DFT results

Calculations on the band of the torsion of CH3 bonded to C (one mode per cell) at the reacting site after the step O-H* + Si(nPr)Cl3 → O-Si(nPr)Cl2* + HCl on hydroxylated α-cristobalite SiO2(101) (single silanols, 4.9 OH/nm²) (1.6 nm² supercell) with r2SCAN+rVV10 (remark: not checked against measurements; the product may have lower forms; less sure, as it couples to atoms that were held) yield an infrared intensity (per cell, field normal to the surface) of 0.1 km/mol.